DFT results

Within DFT-HSE06, the (110) Al5CuNi3Ir surface (P4mm, No. 99) (6.2 Å slab) is found to have a density of states within about 0.2 eV of the Fermi level of 0.340 states/eV per atom. Within BEEF-vdW, the (110) PdPt8 surface (I4/mmm, No. 139) (11.7 Å slab) is found to have a density of states within about 0.2 eV of the Fermi level of 1.898 states/eV per atom. The (001) surface of Pd8AuSn2 (Immm) (17.9 Å film) was studied in DFT-PBEsol, where its density of states within about 0.2 eV of the Fermi level equals 0.483 states/eV per atom. the (110) AlCo4Ti5 surface (P4/mmm, No. 123) (4.1 Å slab) was studied in DFT-PBEsol, where its density of states within about 0.2 eV of the Fermi level equals 0.972 states/eV per atom and its largest spin moment on one atom equals 0.000 μB.